CsAlO2 in Fd-3m, Ge substituting for Al, 1 in 8 by SevenNet-0+D3(BJ) (machine-learned potential) => substitutional energy 3.81 eV
ordered GaTe<sub>0.25</sub>Se<sub>0.5</sub>S<sub>0.25</sub> in P3m1, No. 156, substitutional Pb on the Ga site (site 2 of 4), sublattice concentration 1/16 by PBE+D3(BJ) => substitutional energy 1.47 eV
ordered Sc<sub>0.75</sub>In<sub>0.25</sub>N in R-3m, No. 166, substitutional Ge on the In site, sublattice concentration 1/4 by PBEsol => substitutional energy 0.47 eV
TaPtSe4 in P-3m1, I substituting for Se (next to 3 Pt), 1 in 16 by PET-OMat-S (machine-learned potential) (remark: doubtful: it includes the strain energy of another functional's geometry) => substitutional energy 0.82 eV